Computed values

- bixbyite In2O3 (Ia-3), Cl on O's site, charge +1, C1 symmetry: DFT (r2SCAN) average distance between the defect Cl atom and 2 neighboring In atoms 2.445 Å, net μ_spin 0 μ_B